When the (010) surface of MoP₂ (Cmc2₁) is calculated with r²SCAN, the specific surface energy is 1.38 J/m^2.

When the (211) surface of AlTiAu₂ (Fm3̄m) is calculated with GGA-PBEsol, the specific surface energy is 1.45 J/m^2.